Simulation summary

Q: What does r2SCAN with HSE06 band edges give for nickel substituting for niobium in fergusonite LuNbO₄ (in the growth that favours it most) (remark: further charges may be stable)?
A: The formation energy with Fermi level in mid gap is 1.60 eV.

Q: What does r2SCAN+rVV10 give for Fr2AuOH (P21/m)?
A: The field gradient Vzz (Au) is -2.54 ×10²¹ V/m², the field gradient's asymmetry (Au) is 0.51, the quadrupole coupling size (Au) is 33.6 MHz and the highest NQR line (Au) is 17.5 MHz.

Task: estimate the r2SCAN meta-GGA result for Ti3MoMn4 (P4/mmm).
Answer: energy above hull 71 meV/atom

Task: estimate the r2SCAN meta-GGA result for the 197Au Mössbauer effect in Mg₈Pd₂Au (C2/m).
Answer: quadrupole splitting (Au) -0.89 mm/s, field gradient Vzz (Au) -7.87 ×10²¹ V/m² and field gradient's asymmetry (Au) 0.65

Task: estimate the r2SCAN+rVV10 result for P63mc MoN(10-10) on Pm-3m SrTiO3(100) (remark: this method failed a lab check: work of separation).
Answer: work of separation 1.86 J/m²

Q: What does r2SCAN+rVV10 give for Ag₂HgSiTe₂Se₂ (C2)?
A: The rms displacement at 298 K (Ag, a) is 0.222 Å, the rms displacement at 298 K (Ag, b) is 0.237 Å, the rms displacement at 298 K (Ag, c) is 0.215 Å, the rms displacement at 298 K (Hg, a) is 0.195 Å, the rms displacement at 298 K (Hg, b) is 0.199 Å and the rms displacement at 298 K (Hg, c) is 0.195 Å.

Task: estimate the r2SCAN+rVV10 with HSE06 band edges result for a bismuth vacancy in Ba₄Bi₂O (I4mm) (site 2a at 0 0 0.53).
Answer: zero phonon line (hole capture at charge +1) 0.70 eV

Task: estimate the HSE06 + spin-orbit coupling result for hole carriers in 2H-YCuO₂.
Answer: highest power factor over relaxation time (300 K) 30 ×10¹⁰ W/(m K² s), highest power factor over relaxation time (600 K) 57 ×10¹⁰ W/(m K² s) and highest power factor over relaxation time (900 K) 72 ×10¹⁰ W/(m K² s)

Task: estimate the HSE06 hybrid DFT result for KCa2PuBr8 (P2/m).
Answer: theoretical least direct gap 3.42 eV

Q: What does HSE06 + spin-orbit coupling give for monoclinic NiP₂ (C2/c)?
A: The undoped conductivity over relaxation time (best conducting, 600 K) is 0.00038 ×10¹⁸ per Ω m s, the undoped conductivity over relaxation time (best conducting, 900 K) is 0.027 ×10¹⁸ per Ω m s, the undoped conductivity over relaxation time (second, 600 K) is 0.00014 ×10¹⁸ per Ω m s, the undoped conductivity over relaxation time (second, 900 K) is 0.0088 ×10¹⁸ per Ω m s, the undoped conductivity over relaxation time (third, 600 K) is 0.00013 ×10¹⁸ per Ω m s and the undoped conductivity over relaxation time (third, 900 K) is 0.0088 ×10¹⁸ per Ω m s.

Task: estimate the r2SCAN meta-GGA result for Ni₂Pd₂Pt (Immm).
Answer: field gradient Vzz (Pt) 4.53 ×10²¹ V/m² and field gradient's asymmetry (Pt) 0.99

Task: estimate the r2SCAN+rVV10 result for CoCrSe₂ (Pmm2).
Answer: rms displacement at 298 K (Co, a) 0.088 Å, rms displacement at 298 K (Co, b) 0.087 Å, rms displacement at 298 K (Co, c) 0.127 Å, rms displacement at 298 K (Cr, a) 0.085 Å, rms displacement at 298 K (Cr, b) 0.085 Å and rms displacement at 298 K (Cr, c) 0.125 Å

Q: What does r2SCAN meta-GGA give for amorphous Sc0.9Al0.1O1.5 on Ge (remark: a learned potential made the glass; this method failed its lab check)?
A: The insulator density is 3.614 g/cm³ and the insulator's optical permittivity is 4.056.

Task: estimate the r2SCAN meta-GGA result for La2Pt2Au (P4/mbm).
Answer: field gradient's asymmetry (La) 0.85, field gradient Vzz (Pt) 24.1 ×10²¹ V/m² and field gradient's asymmetry (Pt) 0.30

Task: estimate the r2SCAN + spin-orbit coupling result for La₂ZrFe₉ (R3̄m).
Answer: orbital moments (spins along c, Zr) -0.031 μB, orbital moments (spins along a, La) -0.013 μB and orbital moments (spins along a, Zr) -0.026 μB

Q: What does HSE06 hybrid DFT give for Ag₄InF₈ (R3̄m)?
A: The theoretical band gap is 0.11 eV.

Task: estimate the r2SCAN + spin-orbit coupling result for CB electrons in Sr₃Rh₈B₆ (Fmmm) (remark: The undoped crystal's own electrons and holes change the coefficient by 10 μV/K or more up to 10²¹ per cm³ at 300 K, up to 10²¹ at 600 K and up to 10²¹ at 900 K, and the second set's often at heavier doping and lower temperature too. Those values, of which some even have their sign reversed, hang on the overlap, and on giving electrons and holes the same relaxation time. r2SCAN can close a real gap).
Answer: Seebeck coefficient at 300 K (doping 1e+18 per cm³) 3 μV/K and Seebeck coefficient at 300 K (doping 1e+19 per cm³) 3 μV/K

Q: What does r2SCAN meta-GGA give for Cu₄Au₄Sn (I4/m)?
A: The quadrupole coupling size (Au) is 77.8 MHz and the highest NQR line (Au) is 44.4 MHz.

Task: estimate the r2SCAN+rVV10 with HSE06 band edges result for tin substituting for antimony in kermesite (Sb₂OS₂) (P1̄) (site 2i at 0.33 0.85 0.59, in the growth that favours it most) (remark: further charges may be stable).
Answer: formation energy with Fermi level at valence band top (charge 0) 1.23 eV

Q: What does r2SCAN meta-GGA give for Pu₃Pd₄ (R3̄)?
A: The width of hyperbolic range is 0.00 eV.

Task: estimate the r2SCAN meta-GGA result for Sr₃BiO₆ (R3̄).
Answer: spin wave stiffness 591 meV Å² and exchange stiffness 1.4 pJ/m

Q: What does r2SCAN+rVV10 give for Ag₂MgGeSe₄ (I4̄)?
A: The rms displacement at 298 K (Ag, c) is 0.204 Å, the rms displacement at 298 K (Ag, perpendicular to c) is 0.215 Å, the rms displacement at 298 K (Mg, c) is 0.140 Å, the rms displacement at 298 K (Mg, perpendicular to c) is 0.150 Å, the rms displacement at 298 K (Ge, c) is 0.114 Å and the rms displacement at 298 K (Ge, perpendicular to c) is 0.115 Å.

Q: What does r2SCAN+rVV10 give for SeO₂ (P2₁2₁2₁)?
A: The rms displacement at 298 K (Se, a) is 0.109 Å, the rms displacement at 298 K (Se, b) is 0.104 Å, the rms displacement at 298 K (Se, c) is 0.095 Å, the rms displacement at 298 K (O, a) is 0.133 Å, the rms displacement at 298 K (O, b) is 0.131 Å and the rms displacement at 298 K (O, c) is 0.127 Å.

Task: estimate the r2SCAN meta-GGA result for InGaAs₂ (001) with a TaN overlayer.
Answer: interface energy 0.86 J/m²